crystal & space group & case & functional & result \\
\hline
Mg5S3Se2 & Cm & (010) surface, 8.2 Å film & PBEsol & E_vac − E_CBM 3.35 eV \\
rhombohedral RhCo & R-3m, rhombohedral & - & PBE & magnetization M 1.12 μB/atom \\